| Crystal | Space group | Functional | Volume [A^3/atom] |
|---|---|---|---|
| BiB2O4(OH) | P31 | DFT (r2SCAN) | 9.6 |